Simulation summary

wurtzite ZnO co-doped with Li (8.33% of cation sites) and Ga (8.33% of cation sites) (unstressed, one Zn$_{40}$Li$_{4}$Ga$_{4}$O$_{48}$ SQS, +P to −P along the lowest unconstrained path located, 48 f.u. switched) was studied in r2SCAN+rVV10, where its volume per cation site (at the transition state) equals 23.53 Å³, its c/a ratio (at the transition state) equals 1.593 and its calculated band gap (at the transition state) equals 1.23 eV.
Within r2SCAN+rVV10, polar orthorhombic (Pca21) HfO2 with uncompensated vacancies on 1.56% of the O sites ((001) film at 0% biaxial strain, Hf32O63 cell) is found to have a volume per cation site of 33.02 Å³, a mean polar displacement of the anions from their fluorite sites of 0.294 Å and a mean in-plane stress (positive if tensile) of 0.0 GPa.
Within r2SCAN+rVV10, polar Pca2₁ ZrO$_{2}$ containing Gd on 6.25% of cation sites together with compensating O-site vacancies on 1.56% of O sites ((001) growth plane, +3% biaxial strain, disorder represented by a single quasi-random Zr$_{30}$Gd$_{2}$O$_{63}$ supercell) is found to have a volume per cation site of 35.87 Å³, a mean polar displacement of the anions from their fluorite sites of 0.227 Å and a mean in-plane stress (positive if tensile) of 10.6 GPa.
Hf$_{0.5}$Zr$_{0.5}$O$_{2}$ in the antipolar Pbca phase with W substituting on 6.25% of cation sites and cation vacancies on 3.12% of cation sites compensating the charge (fully relaxed, single Zr$_{15}$Hf$_{14}$W$_{2}$O$_{64}$ SQS) was studied in r2SCAN+rVV10, where its volume per cation site equals 33.05 Å³.